- LaRh3C (space group Pm-3m, no. 221): DFT (r2SCAN) field gradient Vzz (La) 0.00 ×10²¹ V/m², field gradient Vzz (Rh) -1.54 ×10²¹ V/m², field gradient's asymmetry (Rh) 0.00, field gradient Vzz (C) 0.00 ×10²¹ V/m²
- VGaAl (space group Cmmm): DFT (r2SCAN) permittivity at 633 nm (ε1) 7.3, permittivity at 633 nm (ε2) 22
- CoNpF6 (space group R-3m, no. 166): r2SCAN+U nearest neighbours (Co–F) 2.03 Å, nearest neighbours (Np–F) 2.17 Å
- LaZrNi2P2 (space group P-3m1): DFT (r2SCAN) bulk modulus 144 GPa
- Zr6In5Sn (space group Immm, no. 71): DFT (r2SCAN) volume 22.0 Å³/atom
- YNbSi (space group P4/nmm, no. 129): DFT (r2SCAN) mean interband ε2 from 800 to 2500 nm 18
- Mg2FeCo3 (space group R-3m, no. 166): DFT (r2SCAN) states at the Fermi level 0.57 per eV per atom
- ZnPtSbO6 (space group P-31c, no. 163), 121Sb Mössbauer spectroscopy: DFT (r2SCAN) isomer shift against InSb (Sb) 6.69 mm/s, quadrupole coupling (Sb) -3.34 mm/s, field gradient Vzz (Sb) 7.61 ×10²¹ V/m², field gradient's asymmetry (Sb) 0.00
- Ca2Ir2ZnIn3 (space group Cm, no. 8): DFT (r2SCAN) elastic constant (C46) 2.3 GPa
- K3Na2ReO6 (space group C2/m, no. 12): DFT (r2SCAN) electrons per atom (filled shells, K 3p) 5.9, band centre from the valence band top (filled shells, K 3p) -12.33 eV, electrons per atom (filled shells, Re 5d) 3.8, band centre from the valence band top (filled shells, Re 5d) -4.32 eV, electrons per atom (filled shells, O 2p) 5.0, band centre from the valence band top (filled shells, O 2p) -1.63 eV
- Pd6PtIn2 (space group Fmmm, no. 69): DFT (r2SCAN) permittivity at 633 nm (ε1) -9.0, permittivity at 633 nm (ε2) 16
- Y4RuTe3 (space group Cmmm, no. 65): r2SCAN+rVV10 width of hyperbolic range 0.03 eV, mean interband ε2 from 800 to 2500 nm 5.7
- Tl4Dy3TmS8 (space group R-3m, no. 166): hybrid DFT (HSE06) (remark: 4f levels left out) calculated band gap with spin-orbit coupling 1.84 eV
- Ag5GaBr8 (space group I-4m2, no. 119): r2SCAN+rVV10 distance to the next valence band 0.13 eV
- MgZr3Zn2 (space group P4/mmm, no. 123): DFT (r2SCAN) interband ε2 (0.5 eV) 60, interband ε2 (0.75 eV) 36, interband ε2 (1 eV) 27, interband ε2 (1.25 eV) 23, interband ε2 (1.5 eV) 28, interband ε2 (2 eV) 29
- ScPd2InGa2 (space group P-3m1): DFT (r2SCAN) reflectance (450 nm) 46 %, reflectance (550 nm) 53 %, reflectance (633 nm) 64 %, reflectance (650 nm) 65 %